We ran HSE06 hybrid DFT on a substitutional Se impurity at the B site in InNiRh2B (#10) (1 in 6) and found that its DOS near EF (about ±0.4 eV) is 0.294 states/eV per atom. We ran DFT (PBEsol) on a neutral Ca-site vacancy (17-fold site) in In8Mg3Ca3 (#12) (28-atom cell) and found that its DOS near EF (about ±0.4 eV) is 0.360 states/eV per atom. We ran LDA (VWN) on WTiZrTe6 (#149) and found that its DOS near EF (about ±0.4 eV) is 0.631 states/eV per atom. When a neutral Y-on-Ir antisite defect in Ir4YMg (#216) (24-atom cell) is calculated with WC, the DOS near EF (about ±0.4 eV) is 0.732 states/eV per atom. We ran vdW-DF-cx on LaYAuZn (P4mm) and found that its DOS near EF (about ±0.4 eV) is 0.892 states/eV per atom. When Zn substituting for Au in HfAuIn (Cmcm) (1 in 10) is calculated with SOGGA11, the DOS near EF (about ±0.4 eV) is 0.367 states/eV per atom. We ran optB88-vdW on Sn5La8P (#82) and found that its DOS near EF (about ±0.4 eV) is 0.764 states/eV per atom. We ran HSE06 hybrid DFT on a substitutional Ba impurity at the Sr site in AuIrSr2C (#123) (1 in 12) and found that its DOS near EF (about ±0.4 eV) is 0.301 states/eV per atom. When a neutral C interstitial in HfTa2C2 (Immm) (35-atom cell) is calculated with HSE03, the DOS near EF (about ±0.4 eV) is 0.276 states/eV per atom. When a neutral Nb-on-Ta antisite defect in Nb3Ta2C4 (#12) (27-atom cell) is calculated with GAM, the DOS near EF (about ±0.4 eV) is 0.335 states/eV per atom. When a substitutional Cu impurity at the Co site in Co3Ta (#194) (1 in 18) is calculated with DFT-LDA (remark: doubtful: the average over energy may be far from the value at the Fermi level itself, and can even change the other way), the DOS near EF (about ±0.4 eV) is 1.100 states/eV per atom. When a neutral P-site vacancy (6-fold site) in Ni4Sc3P4 (#12) (33-atom cell) is calculated with DFT-LDA, the DOS near EF (about ±0.4 eV) is 0.421 states/eV per atom. We ran HSE12s on Ag5Pt (#187) (remark: doubtful) and found that its DOS near EF (about ±0.4 eV) is 0.286 states/eV per atom. We ran r2SCAN+D3(BJ) on a neutral Hf-site vacancy (next to 3 S, 2 Se and 1 Te) in Hf3S2SeTe3 (#8) (27-atom cell) (remark: doubtful: the cell, or its vacuum, may be too small for this result) and found that its DOS near EF (about ±0.4 eV) is 0.037 states/eV per atom. We ran HSE06 hybrid DFT on AlB2 (aluminum diboride) (#191) and found that its DOS near EF (about ±0.4 eV) is 0.106 states/eV per atom. We ran r2SCAN+rVV10 on Co9Ir15Ru11Cu (#157) and found that its DOS near EF (about ±0.4 eV) is 0.961 states/eV per atom, its DOS spin polarization near EF is -1.56 % and its maximum site-projected spin moment is 1.960 μB. When LaPd2GeSb (Cmme) is calculated with DFT (PBEsol), the DOS near EF (about ±0.4 eV) is 0.430 states/eV per atom. We ran BLYP on a substitutional As impurity at the Ir site (site 1 of 2) in IrTa (#51) (1 in 12) and found that its DOS near EF (about ±0.4 eV) is 0.729 states/eV per atom. When W4SrO12 (#229) is calculated with vdW-DF2, the DOS near EF (about ±0.4 eV) is 0.143 states/eV per atom. We ran HSE06 hybrid DFT on a neutral P vacancy (site 1 of 2) in In5N3P2 (R3m) (30-atom cell) and found that its DOS near EF (about ±0.4 eV) is 0.093 states/eV per atom. We ran DFT-LDA on a neutral Ge interstitial in VMgGe (#129) (24-atom cell) and found that its DOS near EF (about ±0.4 eV) is 0.403 states/eV per atom. When a substitutional Pb impurity at the In site (3-fold site) in In2S (indium(I) sulfide) (#166) (1 in 16) is calculated with DFT (PBEsol), the DOS near EF (about ±0.4 eV) is 0.358 states/eV per atom. When a substitutional Ta impurity at the Hf site in InCuNiHf (#164) (1 in 8) is calculated with SG4, the DOS near EF (about ±0.4 eV) is 0.524 states/eV per atom. We ran BEEF-vdW on a substitutional Pb impurity at the Al site in Al2Pt3La (#191) (1 in 12) and found that its DOS near EF (about ±0.4 eV) is 0.422 states/eV per atom. We ran DFT (PBEsol) on gamma-titanium aluminide and found that its DOS near EF (about ±0.4 eV) is 0.896 states/eV per atom. When CrB-type niobium monoboride is calculated with r2SCAN-L, the DOS near EF (about ±0.4 eV) is 0.249 states/eV per atom. We ran r2SCAN meta-GGA on BaYCo2O5 (P4/mmm) and found that its DOS near EF (about ±0.4 eV) is 0.555 states/eV per atom, its DOS spin polarization near EF is -68.75 % and its maximum site-projected spin moment is 2.453 μB. We ran r2SCAN+rVV10 on a substitutional Ga impurity at the Ge site (4-fold site) in GeS (germanium monosulfide) (#38) (1 in 12) and found that its DOS near EF (about ±0.4 eV) is 0.148 states/eV per atom. When InZr6Hf (#187) is calculated with HSE12s, the DOS near EF (about ±0.4 eV) is 0.677 states/eV per atom. When CdAuIn (F-43m) is calculated with MS-PBEl, the DOS near EF (about ±0.4 eV) is 0.332 states/eV per atom. We ran HSE06 hybrid DFT on a substitutional C impurity at the As site in Al4N2PAs (#156) (1 in 4) and found that its DOS near EF (about ±0.4 eV) is 0.086 states/eV per atom. When As substituting for Si (site 4 of 4) in La2NiCuSi4 (C2) (1 in 16) is calculated with r2SCAN meta-GGA, the DOS near EF (about ±0.4 eV) is 0.293 states/eV per atom.